First-principles data

DD-PBE0 on HSE06 geometries run on zinc-blende GaP, vacancy–H defect pair (V_P–H_i), charge -1, spin 1/2, about Cs symmetry, nucleus: Ga with 1 H at 2.29 Å and 3 P at 2.39 to 2.40 Å, with the most spin (remark: the isotropic part lacks core polarization) finished: isotropic ⁶⁹Ga hyperfine coupling a = 2260 MHz, axial ⁶⁹Ga hyperfine coupling b (A∥ = a + 2b) = 68.2 MHz
DFT-LDA run on a parallel bilayer of Bi2Te3 in AbCaB CaBcA stacking, sites lettered from the bottom, anions in capitals (remark: not checked against measurements) finished: valence band maximum relative to the vacuum above = -5.138 eV, conduction band minimum relative to the vacuum above = -4.630 eV
r2SCAN+rVV10 run on unsupported ultrathin film of rutile-phase TiO2 (P42/mnm) consisting of 6 cation planes parallel to (110), 2×1, bare, 1 Mg for Ti and 1 O vacancy per cell (38 Å²), dopants in the cation layer just beneath the outermost one (remark: not checked against measurements) finished: solution energy (taking up rock-salt MgO and giving off rutile TiO2) = 1.717 eV per Mg, change on doping in the vacuum-level step (face near the dopants minus far face) = -0.76 eV
r2SCAN on rescaled PBEsol geometries run on cubic Ni [Fm-3m], isolated [100] nanowire with a diameter of 0.48 nm, made, 6 atoms in one repeat length (remark: not checked against measurements) finished: excess energy over the bulk crystal (0 K) = 1.522 eV/atom, excess energy per nominal surface area (0 K) = 2.79 J/m²
harmonic transition-state theory on rev-vdW-DF2 run on reaction Hf(CH2)(CH3)Cp2* → Hf(CH3)Cp2* + CH2* on Si-terminated HfSi(210) (axes b < c < a) (remark: this method missed its lab check on barriers) finished: log10 of the forward rate constant in s⁻¹ (200 °C) = 3.5, log10 of the forward rate constant in s⁻¹ (300 °C) = 5.2, log10 of the forward rate constant in s⁻¹ (400 °C) = 6.4, log10 of the backward rate constant in s⁻¹ (300 °C, per site at unit coverages) = 2.9
r2SCAN+rVV10//rev-vdW-DF2 run on reaction Zr(CH2)* → Zr* + CH2* on Al-terminated D023-ZrAl3(110) (remark: the same calculation in rev-vdW-DF2 missed its lab check) finished: activation barrier from the adsorbed reactant = 0.89 eV
optB88-vdW//rev-vdW-DF2 run on Ru(CH2CHCHCH2)(PhEt) adsorbed on Ru(0001) precovered with 7.5 O per nm², 1.59 nm² cell, PhEt: ethylbenzene (remark: the same calculation in rev-vdW-DF2 missed its lab check on clean surfaces; an adsorbate's ring lies on the surface, and has nearly left its metal; an adsorbed state may be short-lived) finished: adsorption energy (negative if bound) = -2.41 eV
DFT (PBEsol) run on cubic Co [Fm-3m], under uniaxial tension along [100], all other stress components relaxed (remark: past the first instability in PBEsol) finished: volume change (at 45% tensile strain) = 25.1 %, volume change (at 47.5% tensile strain) = 26.9 %
r2SCAN+rVV10//rev-vdW-DF2 run on solid Ir(C8H13O3)3 (C8H13O3 has SMILES CC([O-])=CC(=O)OC(C)(C)C), molecular solid, P21/c, 4 f.u. per primitive cell, assumed isostructural with the iron analogue (remark: the same calculation in rev-vdW-DF2 missed its lab check on differences between like compounds) finished: static sublimation energy (no vibrations) = 167.5 kJ/mol, sublimation enthalpy at 298 K (estimated as the static energy minus 2RT) = 162.6 kJ/mol
PBEsol on rescaled r2SCAN geometries run on tetragonal RuO2 [P4_2/mnm], phosphorus trapped by the ruthenium vacancy, relative to the defect-free crystal, P adjacent to 6 O, PH3 as P source and H2 as by-product, pure Ru as reservoir for the removed Ru (remark: not checked against measurements; run without spin, though r2SCAN would give the crystal moments) finished: solution energy (without zero-point energy) = -2.05 eV, solution energy (with zero-point energy from r2SCAN) = -2.21 eV
HSE06 ΔSCF on r2SCAN+rVV10 geometries run on monoclinic HfO2(-111) hydroxylated to 2.3 bridged and 2.3 terminal OH groups/nm², Si atom (in H3OSi; bonded to 2 H and O, and to 2 O of the surface) of the adsorbed product of the step O-SiH2(NHtBu)* + H2O → O-SiH2(OH)* + tBuNH2 (earlier: SiH2(NHtBu)2 binds at O-H and loses NHtBu as tBuNH2), coverage = 0.76/nm2 (remark: its lab check passed, but had no case like this; the product may have lower forms) finished: core-level Si 2p3/2 binding energy (from the vacuum level of the adsorbate-free surface, calibrated to one measured line) = 106.79 eV
DFT (PBEsol) run on Pr-doped m-HfO2 (P21/c), 18.8 cat% Pr, with 4.69% compensating O vacancies, fully relaxed, single Hf26Pr6O61 SQS finished: mean static permittivity (at fixed strain) = 19.3, lowest principal static permittivity (at fixed strain) = 17.0, middle principal static permittivity (at fixed strain) = 19.5, highest principal static permittivity (at fixed strain) = 21.4
DFT (r2SCAN) run on In-Ga-Zn oxide (amorphous, 2:1:3 metal atomic ratio), In atom (bonded to 5 O; 3.90 Å from the defect) at interstitial H (charge +1; as a hydroxyl; nearest metals Ga at 2.5 Å, In at 2.5 Å, Ga at 2.8 Å, Zn at 2.9 Å and In at 2.9 Å) (remark: such values missed their lab check, which had only other elements; a learned potential made the glass) finished: quadrupole coupling C_Q of ¹¹⁵In = -153 MHz, field-gradient asymmetry η = 0.87
DFT (r2SCAN) run on hexagonal wurtzite CdSe (P6₃mc) containing 2.4×10²⁰ Cl per cm³ on Se sites, 1.39% of them, neutral dopant repeated periodically, cell clamped at the dopant-free r2SCAN+rVV10 lattice, SO coupling ignored (remark: not checked against measurements) finished: Fermi level above the conduction band edge (undoped host with as many electrons in rigid bands) = 0.813 eV, density of states at the Fermi level (undoped host with as many electrons in rigid bands) = 6.7e+20 per eV per cm³
transition-state theory on RPBE with r2SCAN+rVV10's prefactor run on a single Ru adatom at a close-packed step of Pt(100) (remark: the same calculation in r2SCAN+rVV10 missed its lab check on barriers) finished: rate per path of hopping along the step's foot (25 °C) = 0.16 s⁻¹, rate per path of hopping along the step's foot (100 °C) = 80 s⁻¹, rate per path of hopping along the step's foot (250 °C) = 99000 s⁻¹, rate per path of hopping along the step's foot (400 °C) = 5.1e+06 s⁻¹
DFT (PBEsol) run on amorphous SiO2 with 4.1 OH per nm², band of the bend of OH bonded to Si (mixed with the Si-O stretch of OH bonded to Si; one mode per cell) at the reacting site after the step O-H* + (O)2Hf(NEtMe)2* → (O)3Hf(NEtMe)* + HNEtMe (earlier: Hf(NEtMe)4 binds at O-H and loses NEtMe as HNEtMe, then the grafted group loses NEtMe as HNEtMe to another O-H), 1.5 nm² cell (remark: not checked against measurements; one small patch, and a learned potential made the glass; the product may have lower forms; rough, from few k-points) finished: infrared intensity (per cell, summed over both in-plane directions) = 210 km/mol
DFT (r2SCAN) run on orthorhombic ZrSi2 [Cmcm], Ga diffusion via vacancies, Si-site substitution with a V_Si partner, c < a < b setting (remark: not checked against measurements; activation energies built on it missed their lab check) finished: migration barrier (within the (010) plane) = 1.34 eV, upper bound on the migration barrier (in all three dimensions) = 1.86 eV, top of the highest hop in which the guest moves (above the lowest guest-vacancy pair) = 1.00 eV
DFT (PBEsol) run on cation–anion codoped Pca2₁ HfO2 (Al on 3.12% of cation sites, H on 1.56% of anion sites), fully relaxed, single Hf31AlO63H SQS (remark: not checked against measurements) finished: mean optical permittivity = 5.12
DD-PBE0 on HSE06 geometries run on cubic In2O3, substitutional N on the O site, charge +2, spin 1/2, about C1 symmetry, nucleus: In with 5 O at 2.09 to 2.19 Å, 3.45 Å from the atom with the most spin finished: quadrupole coupling eQVzz/h of ¹¹⁵In = 290 MHz, net spin on the atom (in its Voronoi cell) = 0.000 electrons
PBEsol ΔSCF on r2SCAN geometries run on TiN(111)/orthorhombic Hf0.5Zr0.5O2/TiN(111) stack with 5.6 additional O atoms per nm², Ti atom (bonded to 4 N at 2.08 to 2.12 Å and 2 O at 2.17 to 2.41 Å; bonded to the added N; in the electrode's outer plane that the polarization points away from) at N on O's site (1.3 Å outside the electrode's outer plane that the polarization points away from) in a stack (remark: atoms' shifts narrowly missed their lab check; one small model of the interface; the oxide has a head-to-head domain wall) finished: core-level Ti 2p binding-energy shift (relative to the same atom without the defect) = 0.00 eV, initial-state part of the Ti 2p shift (relative to the same atom without the defect) = -0.05 eV, final-state (screening) part of the Ti 2p shift (relative to the same atom without the defect) = 0.05 eV
DFT-LDA run on Ho-doped polar orthorhombic Hf0.5Zr0.5O2 (Pca2₁) with Ho on 12.5% of cation sites and charge-compensating vacancies on 3.12% of O sites, zero stress, single Hf14Zr14Ho4O62 SQS, single domain, axis 1 ∥ long axis, axis 3 ∥ P (fluorite reference) (remark: not checked against measurements; functionals disagree widely) finished: piezoelectric constant d33 = -2.0 pm/V, piezoelectric constant d33,f of a clamped film (along c) = -1.89 pm/V
DFT (PBEsol) run on bare tungsten (110) substrate, band of the W-C stretch of CH bonded to two C and W (mixed with the symmetric W-C stretch of CH bonded to two C and two W; C-C stretch of CH bonded to two C and W; the lower in wavenumber of 2 such; one mode per cell) at the reacting site after the step RuCp2 → Ru(C5H5)* + C5H5*, cell area 1.1 nm² (remark: such values missed their lab check in r2SCAN+rVV10; the product may have lower forms) finished: harmonic wavenumber = 373 cm-1
PBEsol (partly with r2SCAN force constants) + T-matrix and Boltzmann transport run on rhombohedral ZnInGaO4 [R3m], substitutional Sr on the Ga site, single-mode RTA at T = 300 K, ordered approximant, net defect charge -1 e, 1×10²⁶ defects/m³, e-ph scattering omitted (remark: the same calculation in r2SCAN missed its lab check on dopants that give free carriers; the defect's scattering is probably a little low; the real, disordered material conducts heat much less well) finished: phonon frequency (below which 50% of the heat is carried) = 1.3 THz, phonon mean free path (below which 50% of the heat is carried) = 220 nm
PBEsol ΔSCF on r2SCAN+rVV10 geometries run on Si0.5Ge0.5(100), with OH on each dimer's Si and H on its Ge, on alternate sides of the row, Zn atom (in C2H5Zn; bonded to C, and to O and Ge of the surface) of reacted ZnEt2 (split into C2H5Zn (on Ge and O) and C2H5 (on Si)), coverage 0.82 per nm² (remark: not checked against measurements; one random arrangement of the alloy; other products may be lower) finished: core-level Zn 2p3/2 binding-energy shift (relative to Zn bonded to 2 C in gaseous ZnEt2) = -2.03 eV
hybrid DFT (HSE06) run on orthorhombic Pt3Ge2 [Cmcm] (remark: not checked against measurements; the lattice has imaginary phonons at 295 K in one or more functionals) finished: ballistic conductance per area (across the (111) plane) = 0.682 ×10¹⁵ S/m², ballistic conductance per area (mean over all planes) = 0.578 ×10¹⁵ S/m²
LAK on r2SCAN geometries run on In-Ga-Zn oxide (amorphous, 1:1:2 metal atomic ratio), Zn atom (neighbours O at 1.95, 1.98, 2.04 and 2.10 Å; nearest metal Zn at 2.85 Å; 3.1 Å from the defect) at an O vacancy with one H 4.7 Å away (charge 0; as H on metal; the missing O was bonded to 1 In and 2 Zn; the metals nearest to the vacant site are In at 1.6 Å, Zn at 2.2 Å, Zn at 2.4 Å, Zn at 3.1 Å and Ga at 3.4 Å) (remark: a learned potential made the glass; it may ionize in a larger cell; this form is never the stable one in HSE06) finished: net s spin on the atom (in its PAW sphere) = 0.001 electrons, net p spin on the atom (in its PAW sphere) = 0.000 electrons, net d spin on the atom (in its PAW sphere) = 0.000 electrons
r2SCAN ΔSCF on r2SCAN+rVV10 geometries run on clean GaAs(110), S atom (in F3S, which has no bond to the surface; bonded to 3 F) of reacted SF6 (split into F3S (with no bond to the surface) and 3 × F (on Ga)), coverage = 0.74/nm2 (remark: not checked against measurements; other products may be lower; less sure, as electrons probably drifted into a level that the hole pulls down; a charge-transfer final state, so the main line may lie higher) finished: core-level S 2p3/2 binding-energy shift (relative to S bonded to 6 F in gaseous SF6) = -5.50 eV, final-state (screening) part of the S 2p3/2 shift (relative to S bonded to 6 F in gaseous SF6) = -3.27 eV
DD-RSH-CAM run on ferroelectric LiNbO3 [R3c], substitutional Ga on the Li site finished: transition level below conduction band (+2/+1) = 1.01 eV
hybrid DFT (HSE06) run on α-GaN, Cd–vacancy defect pair (Cd_Ga–V_N), lowest formation energy configuration for each q (remark: not checked against measurements) finished: change in formation energy at a hydrostatic volume change of -1.5% (charge +2, Fermi level at the valence band top) = 278 meV, change in formation energy at a hydrostatic volume change of +1.5% (charge +2, Fermi level at the valence band top) = -282 meV, change in formation energy at -2% biaxial strain in the (001) plane (charge +2, Fermi level at the valence band top) = 622 meV, change in formation energy at +2% biaxial strain in the (001) plane (charge +2, Fermi level at the valence band top) = -452 meV, change in formation energy at -1% strain under uniaxial stress along [100] in the most favourable orientation (charge +2, Fermi level at the valence band top) = 169 meV, change in formation energy at +1% strain under uniaxial stress along [100] in the most favourable orientation (charge +2, Fermi level at the valence band top) = -82 meV
DD-PBE0 on HSE06 geometries run on diamond cubic Si [Fd-3m], Au on Si's site next to S on Si's site, charge 0, spin 1/2, about Cs symmetry, nucleus: Si with 4 Si at 2.35 to 2.36 Å, 5.86 Å from the atom with the most spin, mean of 2 alike (remark: the isotropic part lacks core polarization) finished: isotropic ²⁹Si hyperfine coupling a = -9.84 MHz, axial ²⁹Si hyperfine coupling b (A∥ = a + 2b) = -1.97 MHz
HSE06 ΔSCF on r2SCAN geometries run on amorphous In-Ga oxide (In:Ga = 2:1), Ga atom (with a share of the trapped electrons; neighbours O at 1.86, 1.88 and 1.89 Å; nearest metal In at 2.86 Å; 1.56 Å from the defect) at an O vacancy (charge 0; the missing O was bonded to 2 In and 1 Ga; nearest metals Ga at 1.6 Å, In at 1.9 Å, In at 2.6 Å, Ga at 3.1 Å and In at 3.6 Å) (remark: not checked against measurements; a learned potential made the glass) finished: core-level Ga 2p binding-energy shift (relative to its element's mean in the defect-free film) = -0.56 eV
r2SCAN on HSE06 geometries run on baddeleyite (ZrO2), C–Sc defect pair (C_O–Sc_Zr), charge 0, spin 1/2, on the O site with 3 Zr at a mean 2.09 Å, about C1 symmetry, nucleus: O with 1 C at 1.41 Å, 1 Sc at 2.12 Å and 2 Zr at 2.14 to 2.76 Å, 1.41 Å from the atom with the most spin (remark: this charge is never the stable one; in a test radical the isotropic part was over 25% off the all-electron value) finished: isotropic ¹⁷O hyperfine coupling a = -18.9 MHz, axial ¹⁷O hyperfine coupling b (A∥ = a + 2b) = -14.1 MHz